Q: What does r2SCAN+rVV10, against HSE06's band edges give for manganese replacing indium (Mn_In) in CdInPS (R3m)?
A: The defect's acceptor level, above the valence-band top is 0.69 eV, the defect's deepest level, from the nearer band edge is 0.69 eV, the peak of the defect's emission is 0.62 eV and the defect's classical barrier to capture is 0.37 eV.

Q: What does r2SCAN+rVV10, against HSE06's band edges give for nickel replacing indium (Ni_In) in zinc blende InP?
A: The defect's acceptor level, above the valence-band top is 0.55 eV and the defect's deepest level, from the nearer band edge is 0.55 eV.

Q: What does r2SCAN+rVV10, against HSE06's band edges give for Cu on Hg's site in HgZn3Se4 (Pmn21)?
A: The defect's acceptor level, above the valence-band top is 0.84 eV, the defect's deepest level, from the nearer band edge is 0.84 eV, the peak of the defect's emission is 0.68 eV and the defect's classical barrier to capture is 0.67 eV.

Task: estimate the r2SCAN, against HSE06's band edges result for Na on Mg's site in MgCdS2 (P-4m2).
Answer: defect's acceptor level, above the valence-band top 0.85 eV and defect's deepest level, from the nearer band edge 0.85 eV